First-principles data

With optB88-vdW on rev-vdW-DF2 geometries, we obtain for an ordered monolayer of the carboxylic acid C3H6O2 (R-COOH → RCOO* + ½ H2, R = ethyl) on clean Rh(111) (remark: this kind of calculation missed its lab check) a most stable coverage by energy per molecule (among 4.02, 4.6 and 5.36) of 4.60 molecules/nm².
Calculations on an ordered monolayer of the amine C12H27N (R-NH2 → RNH2*, R = dodecyl) on clean Au(111) (areal density 4.58 nm⁻², 1-molecule supercell) with optB88-vdW on rev-vdW-DF2 geometries (remark: this kind of calculation missed its lab check; such changes were mostly too negative; noisy by about 0.05 eV; without the herringbone reconstruction) yield a work function shift relative to the uncoated surface of -2.78 eV.
Calculations on a pair made of tin incorporated on the hafnium sublattice and yttrium incorporated on the hafnium sublattice in monoclinic hafnium oxide [P21/c, No. 14] (charge 0, spin 1/2, about C1 symmetry, nucleus: Y with 7 O at 2.15 to 2.39 Å, part of the defect, 4.5 Å from the atom with the most spin) with HSE (remark: the isotropic part lacks core polarization) yield a ⁸⁹Y HFC principal value (smallest in magnitude) of -8.22 MHz, an intermediate-magnitude principal component of A(⁸⁹Y) of -8.28 MHz and a ⁸⁹Y hyperfine A-tensor eigenvalue of largest magnitude of -16.0 MHz.
Calculations on N on O's site next to Sn on In's site in bixbyite In2O3 [Ia-3] (in its lowest form at each charge) with DD-r2SCAN (remark: the pair may not be bound; not checked against measurements) yield a min eig(Pij), elastic dipole tensor, q = +2, EF − E_VBM = 0 (positive for expansion) of -5.4 eV, an intermediate principal double-force moment of the defect (elastic dipole, positive = expansive), charge +2, Fermi level at the top of the valence band of 1.6 eV and a largest principal elastic dipole component, q = +2, Fermi level referenced to and set at the VBM (positive sign for lattice dilation) of 8.4 eV.
With LAK on r2SCAN geometries, we obtain for an O atom (bonded to 5 Zn; to 4 Zn without the defect; 4.00 Å from the defect) at an O vacancy holding one H (charge -1; as H on metal; the missing O was bonded to 4 Zn; nearest metals Zn at 1.9 Å, Zn at 2.0 Å, Zn at 2.1 Å, Zn at 2.2 Å and Zn at 3.4 Å) in amorphous gallium zinc oxide with an atomic Ga:Zn ratio of 1:5 (remark: such values missed their lab check; a learned potential made the glass; it may ionize in a larger cell; metals trap two of the electrons, and in HSE06 such forms are almost never as stable as charge +1) a C_Q (e²qQ/h) of ¹⁷O of -3.09 MHz.
With GGA-PBEsol, we obtain for Mn on Ga's site in beta-Ga2O3 [C2/m] (octahedral Ga site, charge +1, 3 unpaired electrons) a d(Mn–O) for the 3 closest O atoms of 1.88 Å, a Mn–O bond-stretching force constant (3 nearest O neighbours) of 7.5 eV/Å², a distance between Mn and its 4th closest O neighbour of 1.94 Å, a Mn–O stretching force constant for the 4th nearest O atom of 5.2 eV/Å², a d(Mn–O) for the 5th–6th nearest O atoms of 1.98 Å and a bond-stretching force constant k between Mn and its 5th through 6th closest O atoms of 3.3 eV/Å².
With HSE06 on r2SCAN geometries, we obtain for an In atom (bonded to 4 O; 3.56 Å from the defect) at an O vacancy holding two H (charge +2; as one H on metal and a hydroxyl; the missing O was bonded to 2 In and 1 Zn; nearest metals Zn at 1.8 Å, In at 2.2 Å, In at 2.5 Å, In at 3.4 Å and In at 3.4 Å) in amorphous indium zinc oxide with an atomic In:Zn ratio of 5:1 (remark: such values missed their lab check, which had only other elements; a learned potential made the glass) a ¹¹⁵In quadrupole coupling C_Q (eQV_zz/h) of -433 MHz.
Calculations on an O atom (bonded to 4 In at 2.09 to 2.25 Å) in amorphous In-Ga-Zn-O (In:Ga:Zn = 10:1:1) (sample 7, generated by quenching, no defect introduced) with r²SCAN (remark: such values missed their lab check; a learned potential made the glass) yield a C_Q (e²qQ/h) of ¹⁷O of -3.69 MHz and a quadrupole asymmetry parameter η of 0.76.
Calculations on gaseous HfF4(PMe3) (name: tetrafluoro(trimethylphosphine)hafnium) with G0W0@ωB97X-D3(BJ)//ωB97X-D3(BJ) (remark: not checked against measurements) yield a BE of occupied level 13 (levels counted from the highest, degeneracies grouped) of 23.4 eV, a BE of occupied level 14 (levels counted from the highest, degeneracies grouped) of 25.2 eV, a BE of occupied level 15 (levels counted from the highest, degeneracies grouped) of 34.9 eV and a BE of occupied level 16 (levels counted from the highest, degeneracies grouped) of 35.6 eV.
Calculations on CH3CH2I(ads) → C2H5(ads) + I(ads) on Me-amd-precovered (3.1 nm⁻²) Ru(0001) (1.59 nm² cell, Me-amd: N,N'-dimethylacetamidinate) with rev-vdW-DF2 (remark: not checked against measurements) yield a ΔEr (each adsorbed species calculated separately) of -1.26 eV.
With CCSD(T)//ωB97X-D3(BJ), we obtain for the gas-phase dissociative ionization e⁻ + ScCl3(NCMe) → ScCl2(NCMe)⁺ + Cl + 2 e⁻ (NCMe: acetonitrile) (remark: not checked against measurements) a thermochemical threshold at 0 K of 11.14 eV.
Calculations on an O atom (bonded to 2 In and 1 Ga; 2.92 Å from the defect) at an O vacancy with one H 4.1 Å away (charge -1; as H on metal; the missing O was bonded to 3 In and 1 Ga; the metals nearest to the vacant site are In at 1.6 Å, In at 1.7 Å, In at 2.5 Å, In at 3.3 Å and In at 3.4 Å) in amorphous In-Ga-Zn oxide (In:Ga:Zn = 4:1:1) with r²SCAN (remark: such values missed their lab check; a learned potential made the glass; it may ionize in a larger cell; metals trap two of the electrons, and in HSE06 such forms are almost never as stable as charge +1) yield a C_Q (e²qQ/h) of ¹⁷O of 4.50 MHz and a quadrupole asymmetry parameter η of 0.58.
Calculations on Si on N's site in YAl3N4 [Cm] (an ordered alloy, on the 2a site with 4 Al neighbours at a mean 2.02 Å) with HSE (remark: this charge state isn't settled) yield a nearest-neighbor Si-N distance (charge state +3) of 1.76 Å and a magnitude of the Si displacement from its lattice site for defect charge +3 of 2.00 Å.
Calculations on palladium at an interstitial site in ordered In0.25Al0.75As [P-43m, No. 215] (chemically ordered alloy) with r²SCAN (remark: the spin is unsure; a lower state may be missing) yield a number of unpaired electrons in the +1 charge state of 1, a number of unpaired electrons in the 0 charge state of 0.0 and a Pd local moment for q = +1 (PAW sphere) of 0.33 μB.
Calculations on the cyclic surface species cyclo[CH2CH2CH2CH2CH2CH2] on the mixed silicon/titanium-terminated Ti5Si3(0001) face with rev-vdW-DF2 (remark: this method missed its lab check; the program warned about an electronic state) yield an energy of adsorption (negative = exothermic) of -0.70 eV and a formation energy (reference species: CH4(g), H2(g)) of 3.11 eV.
With r2SCAN ΔSCF on r2SCAN+rVV10 geometries, we obtain for a C atom (in C6H16NSi; bonded to 3 H and C; one of 4 alike) of reacted SiH3(NiPr2) (split into C6H16FNSi (with F from the slab, with no bond to the surface) and H (on Si)) on Si(100)-(2×1) with the dangling bond of every dimer atom saturated by one F (adsorbate coverage of 0.85 per nm²) (remark: not checked against measurements; other products may be lower) a C 1s core-level shift (CLS) from the line of C with bonds to 3 H and to C in gas-phase SiH3(NiPr2) of -0.22 eV, a C 1s chemical shift in the initial-state approximation, referenced to carbon bonded to 3 H and one C in the free SiH3(NiPr2) molecule of 0.90 eV and a relaxation contribution to the C 1s chemical shift, referenced to carbon bonded to 3 H and one C in the free SiH3(NiPr2) molecule of -1.12 eV.
Calculations on the ligand transfer Cl* + Hacac → acac* + HCl, which hands acac to a top Zn atom (originally bonded to 4 Cl) on delta-ZnCl2 (100) (surface unit cell of 1.82 nm²) with r2SCAN+rVV10 (remark: the product has a lower form) yield a ΔZPE of reaction (separated reactants → separated products) of -0.15 eV.
With r²SCAN, we obtain for a Ga atom (bonded to 4 O and 1 H; to 4 O without the defect; 1.75 Å from the defect) at an O vacancy holding one H (charge -1; as H on metal; the missing O was bonded to 2 Ga and 2 Zn; nearest metals Ga at 1.8 Å, Zn at 2.1 Å, Zn at 2.1 Å, Ga at 2.4 Å and Ga at 3.3 Å) in amorphous gallium zinc oxide with an atomic Ga:Zn ratio of 2:1 (remark: not checked against measurements; a learned potential made the glass; metals trap two of the electrons; includes a lasting rearrangement of the glass; without the cell's charged background, about 0.2 eV higher per unit of positive charge; with the core hole its sign may differ) an initial-state gallium 1s core-electron binding energy minus its mean value in the film without defects of -0.19 eV and a Ga 1s BE shift (initial state only, same atom, defective minus pristine) of -0.01 eV.
With r²SCAN, we obtain for interfacial Zr in the Cu(111)/TaN(111) coincidence cell (rocksalt TaN terminated by Ta) (solute replacing Cu, d = 3.2 Å from the interface plane, solute density 1/0.72 nm⁻², coincidence cell 13:9, twist 13.9°, ε(TaN) = -2.3%, -2.3%) (remark: not checked against measurements; an idealized interface, with no sites tried inside the TaN; the partner has distorted) an E_seg relative to a substitutional site in bulk Cu (negative if bound) of -0.33 eV.
With r2SCAN+rVV10, we obtain for polar o-Hf0.75Zr0.25O2 with 6.25% of the cations replaced by La and 1.56% of the O sites left vacant as compensation (zero stress, single Hf23Zr7La2O63 SQS, homogeneous polarization switching via Pbcm, O ions crossing the cation planes) a cell volume per cation at the saddle point of 33.29 Å³ and a calculated E_gap (at the transition state) of 4.0 eV.
With PBEsol on r2SCAN geometries, we obtain for silicon incorporated on the nitrogen sublattice in N2TaTi [I41/amd, No. 141] (chemically ordered alloy) (remark: not checked against measurements) a dissolution energy of Si with bulk Si and N2 as reference states of 6.34 eV.
Calculations on a pair made of carbon incorporated on the oxygen sublattice and silicon incorporated on the aluminum sublattice in alpha-alumina (charge -3, atom: Al with 5 O at 1.77 to 2.22 Å and 1 C at 1.89 Å, 1.9 Å from the defect) with r2SCAN ΔSCF (remark: such values missed their lab check, which had only other elements) yield an Al 2p binding energy shift with respect to the pristine bulk of -2.56 eV, an initial-state contribution to the Al 2p core-level shift relative to the perfect crystal of -2.31 eV and a final-state contribution to the Al 2p core-level shift relative to the perfect crystal of -0.25 eV.
Calculations on the reaction O-H* + (O)2Zr(NEtMe)2* → (O)3Zr(NEtMe)* + HNEtMe (later ligand exchange; following O-H* + Zr(NEtMe)4 → O-Zr(NEtMe)3* + HNEtMe and then O-H* + O-Zr(NEtMe)3* → (O)2Zr(NEtMe)2* + HNEtMe; the grafted Zr is bonded to two O of the surface) on a-SiO2 (4.1 OH/nm²) (1.45 nm² surface cell) with HSE06-D3(BJ)//r2SCAN+rVV10 (remark: not checked against measurements; one patch of a glass that a learned potential made) yield an E_rxn to the separated products, at the best site found of 0.28 eV.
Calculations on the ligand transfer Cl* + Sn(acac)2 → acac* + SnCl(acac), which hands acac to a top Cu atom (originally bonded to 4 Cl) on CuCl2 surface with (001) orientation (surface unit cell of 1.67 nm²) with RPBE//r2SCAN+rVV10 (remark: not checked against measurements; a lower magnetic state may exist; its electronic state is in doubt; the gas is oxidised by the surface as it binds) yield an adsorption energy of the reactant in the initial state, negative when bound of -0.68 eV.